Computed values

r2SCAN ΔSCF on r2SCAN+rVV10 geometries predicts that an N atom (in C6H18N3Si; bonded to 2 C and Si) of reacted SiH(NMe2)3 (split into C6H18N3Si (on Ir) and H (on Ir)) on bare Ir(111) slab (at a coverage of 0.98/nm²) (remark: its lab check passed, but had no case like this; other products may be lower; the hole is probably overscreened in this small cell) has a N 1s core-level binding energy relative to EF (calibrated against one experimental peak) of 398.47 eV. r2SCAN on r2SCAN+rVV10 geometries predicts that a Si atom (in C4H11O2Si; bonded to 2 O and C, and to O of the surface) of the adsorbed product of the step O-Si(nPr)(OMe)2* + H2O → O-Si(nPr)(OH)(OMe)* + MeOH (earlier: Si(nPr)(OMe)3 binds at O-H and loses OMe as MeOH) on SiO2(101) (α-cristobalite, single SiOH: 4.9 nm⁻²) (at a coverage of 0.61/nm²) (remark: the product may have lower forms) has an atoms-in-molecules (AIM) charge on Si in the ground state of 3.09 e, a QTAIM charge of Si in the presence of the core hole, including the hole's charge of 2.93 e and a Bader electrons gained by the adsorbate upon core-hole creation (overestimates the charge transfer) of 0.22. r²SCAN predicts that a Ga atom (neighbours O at 1.82, 1.86, 1.89 and 1.93 Å; nearest metal Zn at 3.27 Å; 2.43 Å from the defect) at interstitial H (charge +1; as a hydroxyl; nearest metals Ga at 2.4 Å, In at 2.6 Å, In at 2.8 Å, Zn at 2.9 Å and Ga at 3.1 Å) in amorphous InGaZnO4 (cooled at 270 K/ps) (remark: not checked against measurements; a learned potential made the glass; without the cell's charged background, about 0.2 eV higher per unit of positive charge; with the core hole its sign may differ) has an initial-state contribution to the Ga 1s binding energy shift from the average over Ga atoms in the defect-free film of 0.22 eV and an initial-state Ga 1s core-level binding energy shift relative to the same atom in the defect-free structure of 0.40 eV. transition-state theory on rev-vdW-DF2//r2SCAN+rVV10 predicts that tetrakis(dimethylamido)hafnium adsorbed on Pt(111) (clean surface) (1.07 nm² supercell) (remark: this method missed its lab check on desorption; its electronic state is in doubt) has an Arrhenius Ea for molecular desorption at 250 °C of 3.39 eV, a log10 of the molecular desorption rate constant in s⁻¹ at 150 °C of -16.6, a log10 of the molecular desorption rate constant in s⁻¹ at 250 °C of -8.9, a log10 of the molecular desorption rate constant in s⁻¹ at 350 °C of -3.7 and a log10 of the molecular desorption rate constant in s⁻¹ at 450 °C of 0.1.